WC run on Cu3Ag2Sn in Amm2, +1.2% uniaxial strain along [100] finished: calculated band gap Eg = 0.00 eV
LC-ωPBE run on NaTlAu2I4 in I222 finished: calculated band gap Eg = 7.74 eV
MS-PBEl run on SrMg3SiN4 in Cm finished: calculated band gap Eg = 2.06 eV; vs lab value: SrMg3SiN4 (I41/a): band gap 3.9 eV
r2SCANh run on thortveitite-type Sc2Si2O7, at 7.5 GPa finished: calculated band gap Eg = 6.18 eV
OFR2 run on Ni2CuSn in P4/mmm, fixed Pd2CuSn cell finished: calculated band gap Eg = 0.00 eV
HSE03 run on Zr2PtS2Se4 in P3m1 finished: calculated band gap Eg = 0.50 eV
HSE06 run on Ti3Si4C7 in R3m, (0001) plane strained biaxially by +0.8% finished: calculated band gap Eg = 1.55 eV
LAK run on MnNi5Ga4 in P4/mmm, at 10 GPa finished: calculated band gap Eg = 0.00 eV